First-principles data

one Mo adatom on the Ag(111) surface biaxially compressed by 3%
functional: r2SCAN+rVV10
remark: not checked against measurements
hopping barrier along the easiest diffusion direction: 0.023 eV

single Cu atom adsorbed on Mo(211)
functional: RPBE
remark: the same calculation in r2SCAN+rVV10 missed its lab check on barriers
hopping barrier along the easiest diffusion direction: 0.266 eV
hopping diffusion barrier along the second easiest direction: 0.838 eV
activation barrier for atomic exchange between the adatom and the surface layer: 1.542 eV

isolated Cu adatom on a pseudomorphic Co monolayer on Rh(111)
functional: RPBE
remark: not checked against measurements; the added element's arrangement is assumed
hopping barrier along the easiest diffusion direction: 0.073 eV
activation barrier for atomic exchange between the adatom and the surface layer: 0.756 eV

one adsorbed Ti atom on the bare (110) surface of NiAl
functional: r2SCAN+rVV10
remark: this method missed its lab check on barriers
hopping barrier along the easiest diffusion direction: 0.386 eV
hopping diffusion barrier along the second easiest direction: 0.656 eV

single Zn atom adsorbed on W(110)
functional: GGA-PBEsol
remark: the same calculation in r2SCAN+rVV10 missed its lab check on barriers
hopping barrier along the easiest diffusion direction: 0.294 eV

one adsorbed As atom on the bare (110) surface of GaAs
functional: r2SCAN+rVV10
remark: this method missed its lab check on barriers; the search for paths was incomplete; a lower route may have been missed
hopping barrier along the easiest diffusion direction: 1.049 eV
hopping diffusion barrier along the second easiest direction: 1.157 eV

single Al atom adsorbed on Ir(110)
functional: RPBE
remark: the same calculation in r2SCAN+rVV10 missed its lab check on barriers
hopping barrier along the easiest diffusion direction: 0.282 eV
hopping diffusion barrier along the second easiest direction: 1.184 eV
activation barrier for atomic exchange between the adatom and the surface layer: 0.839 eV

one Ti adatom on the Pt(111) surface biaxially compressed by 1.5%
functional: r2SCAN+rVV10
remark: not checked against measurements; the program warned about an electronic state
hopping barrier along the easiest diffusion direction: 0.221 eV

In adatom/4H-SiC(0001):H (one H on each outermost Si)
functional: rev-vdW-DF2
remark: the same calculation in r2SCAN+rVV10 missed its lab check on barriers
hopping barrier along the easiest diffusion direction: 0.018 eV

single W atom adsorbed on a pseudomorphic Pd bilayer on Ru(0001)
functional: r2SCAN+rVV10
remark: not checked against measurements; the added element's arrangement is assumed
hopping barrier along the easiest diffusion direction: 0.134 eV
activation barrier for atomic exchange between the adatom and the surface layer: 0.615 eV

Sb/Cl/Si(100)-(2×1) (single Sb adatom, one Cl per dimer atom)
functional: rev-vdW-DF2
remark: the same calculation in r2SCAN+rVV10 missed its lab check on barriers; the adatom is metastable, as it's lower once it enters or rearranges the surface
hopping barrier along the easiest diffusion direction: 0.035 eV
hopping diffusion barrier along the second easiest direction: 0.046 eV

a single Mn adatom on monolayer MoTe2
functional: GGA-PBEsol
remark: the same calculation in r2SCAN+rVV10 missed its lab check on barriers; a closer site of lower spin may have been missed
hopping barrier along the easiest diffusion direction: 0.324 eV

one Ni adatom on the Au(111) surface biaxially compressed by 3%
functional: RPBE
remark: not checked against measurements; the adatom is metastable, as it's lower once it enters or rearranges the surface
hopping barrier along the easiest diffusion direction: 0.047 eV

single Sn atom adsorbed on Cu(100)
functional: GGA-PBEsol
remark: the same calculation in r2SCAN+rVV10 missed its lab check on barriers
hopping barrier along the easiest diffusion direction: 0.495 eV
activation barrier for atomic exchange between the adatom and the surface layer: 0.858 eV

a single Ti adatom on Nb(110)
functional: r2SCAN+rVV10
remark: this method missed its lab check on barriers; functionals disagree on its spin
hopping barrier along the easiest diffusion direction: 0.125 eV

isolated Ti adatom on clean β-Mo2N(001)
functional: r2SCAN+rVV10
remark: this method missed its lab check on barriers; the slab's magnetism may be an artefact
hopping barrier along the easiest diffusion direction: 0.663 eV